DFT results

## Ir(MeCp)(cod) adsorbed on Ir(111) precovered with 7.4 O per nm², 1.61 nm² cell, cod: 1,5-cyclooctadiene
rev-vdW-DF2 results
remark: includes a transfer of charge that depends on the cell, and is probably overstated
adsorbate net charge from Bader charge analysis: 0.51 e
ΔWF on adsorption: -1.52 eV
largest harmonic frequency of the adsorbed species: 3158 1/cm

## NH adsorbed on Rh(211) precovered with 9.4 NH per nm², 1.07 nm² cell
rev-vdW-DF2 results
adsorbate net charge from Bader charge analysis: -0.52 e
ΔWF on adsorption: 0.23 eV
largest harmonic frequency of the adsorbed species: 3197 1/cm

## TMSCl on clean GaSb(110), coverage 0.63 per nm², intact
r2SCAN+rVV10 results
Q_Bader(adsorbate), net: 0.00 e
vacuum energy level shift on adsorption: -0.69 eV

## CH2CC adsorbed on the Al/Ru termination of RuAl(110)
rev-vdW-DF2 results
adsorbate net charge from Bader charge analysis: -1.20 e
adsorbate-induced work function change, one adsorbate per 1.01 nm²: -0.18 eV
largest harmonic frequency of the adsorbed species: 3077 1/cm

## CH2CCHC on Si-terminated HfSi(210) (b < c < a setting)
rev-vdW-DF2 results
adsorbate net charge from Bader charge analysis: -2.49 e
adsorbate-induced work function change, one adsorbate per 1.07 nm²: 0.05 eV
largest harmonic frequency of the adsorbed species: 3027 1/cm

## magnesocene adsorbed on clean Mo(110), coverage 0.89 per nm², intact
r2SCAN+rVV10 results
remark: partly dissociated, with a bond stretched by over 18%
Q_Bader(adsorbate), net: -1.14 e
adsorbate-induced work-function shift, Δφ: -1.44 eV

## atomic iodine adsorbed on the Si-terminated (111) surface of CoSi2 with 3.6 preadsorbed CO per nm², 1.12 nm² cell
rev-vdW-DF2 results
adsorbate net charge from Bader charge analysis: -0.21 e
ΔWF on adsorption: -0.21 eV
largest harmonic frequency of the adsorbed species: 110 1/cm

## adsorbed CF3 on a bare monoclinic ZrO2 (-111) surface, coverage 0.75 per nm², intact
r2SCAN+rVV10 results
remark: at best metastable, as a reacted form is lower in r2SCAN+rVV10
Q_Bader(adsorbate), net: 0.51 e
vacuum energy level shift on adsorption: 0.12 eV
magnitude of the net Hirshfeld spin moment on the adsorbate: 0.00 μ_B

## SiMe3Cl adsorbed on GaN(0001), with H on three in four of the top Ga atoms, coverage 0.95 per nm², intact
r2SCAN+rVV10 results
remark: the slab has an unscreened polarization field; at best metastable, as a reacted form is lower in r2SCAN+rVV10; a bond of the surface opens
Q_Bader(adsorbate), net: 0.08 e
vacuum energy level shift on adsorption: -1.47 eV

## SiMe3(NMe2) adsorbed on fluorinated hexagonal La2O3(0001), with 15.0 F per nm², coverage 0.83 per nm², intact
r2SCAN+rVV10 results
remark: one of several forms of this termination; the surface is metastable, as it has a lower form
Q_Bader(adsorbate), net: 0.10 e
vacuum energy level shift on adsorption: -0.80 eV

## CH3CCHCCH2/NiAl(100) (Al-terminated)
rev-vdW-DF2 results
adsorbate net charge from Bader charge analysis: -2.88 e
adsorbate-induced work function change, one adsorbate per 1.0 nm²: -0.19 eV
largest harmonic frequency of the adsorbed species: 2951 1/cm

## SiHCl2 adsorbed on Si-terminated PtSi(011) (axes b < a < c) precovered with 3.8 CH3 per nm², 1.58 nm² cell
rev-vdW-DF2 results
adsorbate net charge from Bader charge analysis: -0.21 e
ΔWF on adsorption: 0.20 eV
largest harmonic frequency of the adsorbed species: 2162 1/cm

## SiH4/WSi2(112) adsorption system (tetragonal phase, Si-terminated, 7.2 Si/nm² preadsorbed), 1.24 nm² cell
rev-vdW-DF2 results
adsorbate net charge from Bader charge analysis: -0.03 e
ΔWF on adsorption: -0.03 eV
largest harmonic frequency of the adsorbed species: 2174 1/cm

## adsorbed MoCl5 on a bare monoclinic HfO2 (001) surface, coverage 0.95 per nm², intact
r2SCAN+rVV10 results
remark: the surface is metastable, as it has a lower form
Q_Bader(adsorbate), net: -0.46 e
vacuum energy level shift on adsorption: 0.13 eV
magnitude of the net Hirshfeld spin moment on the adsorbate: 1.01 μ_B

## C2H5-precovered Ru(0001) (5.9 C2H5 per nm²) with adsorbed OOH, 1.02 nm² cell
rev-vdW-DF2 results
remark: an adsorbed state may be short-lived
adsorbate net charge from Bader charge analysis: -0.59 e
ΔWF on adsorption: 0.09 eV
largest harmonic frequency of the adsorbed species: 3591 1/cm

## SiH2Cl2/Si-terminated Mo3Si(110) with an Mo precoverage of 17.7 nm⁻², 1.35 nm² cell
rev-vdW-DF2 results
remark: an adsorbed state may be short-lived; it may split as it lands
adsorbate net charge from Bader charge analysis: -0.18 e
ΔWF on adsorption: -0.64 eV
largest harmonic frequency of the adsorbed species: 2173 1/cm

## Cu(CH3N(CH2)CH2CH(CH3)O) adsorbed on Al/Cu-terminated θ-CuAl2(101)
rev-vdW-DF2 results
remark: the surface itself rearranges
adsorbate net charge from Bader charge analysis: -2.14 e
adsorbate-induced work function change, one adsorbate per 1.41 nm²: -0.97 eV
largest harmonic frequency of the adsorbed species: 3030 1/cm

## acetylacetone (enol) adsorbed on Ge(111), with one H on each top Ge atom, coverage 0.80 per nm², intact
r2SCAN+rVV10 results
Q_Bader(adsorbate), net: -0.01 e
vacuum energy level shift on adsorption: -0.46 eV

## SiHCl2 adsorbed on Si-terminated IrSi(011) (axes b < a < c) precovered with 8.9 Cl per nm², 1.57 nm² cell
rev-vdW-DF2 results
remark: the layer rearranges into a higher form than its reference, and a lower one may exist; an adsorbed state may be short-lived
adsorbate net charge from Bader charge analysis: 0.24 e
ΔWF on adsorption: -0.23 eV
largest harmonic frequency of the adsorbed species: 1523 1/cm

## CHF3 on the bare MgO(100) surface, coverage 0.71 per nm², intact
r2SCAN+rVV10 results
Q_Bader(adsorbate), net: -0.06 e
vacuum energy level shift on adsorption: 0.01 eV

## atomic Cl adsorbed on Ni/Si-terminated NiSi(111) precovered with 1.9 (EtCp) per nm², 1.54 nm² cell
rev-vdW-DF2 results
adsorbate net charge from Bader charge analysis: -0.75 e
ΔWF on adsorption: 0.17 eV
largest harmonic frequency of the adsorbed species: 298 1/cm

## atomic chlorine adsorbed on the Si-terminated (10-12) surface of NbSi2 with 3.9 preadsorbed N(CH3)2 per nm², 1.53 nm² cell
rev-vdW-DF2 results
remark: the surface itself rearranges
adsorbate net charge from Bader charge analysis: -0.65 e
ΔWF on adsorption: 0.02 eV
largest harmonic frequency of the adsorbed species: 238 1/cm

## SiH3SiHSiH3 adsorbed on Ni-terminated δ-Ni2Si(100) (axes b < a < c) precovered with 2.9 CH2CHCH2 per nm², 1.05 nm² cell
rev-vdW-DF2 results
remark: the layer rearranges into a higher form than its reference, and a lower one may exist; an adsorbate has partly split; an adsorbed state may be short-lived
adsorbate net charge from Bader charge analysis: 0.22 e
ΔWF on adsorption: 0.20 eV
largest harmonic frequency of the adsorbed species: 2157 1/cm

## AlCl4/Ni2Al3(10-11) (Al-terminated)
rev-vdW-DF2 results
remark: some starts fell apart, so it may be short-lived
adsorbate net charge from Bader charge analysis: -1.95 e
adsorbate-induced work function change, one adsorbate per 1.21 nm²: 1.05 eV
largest harmonic frequency of the adsorbed species: 502 1/cm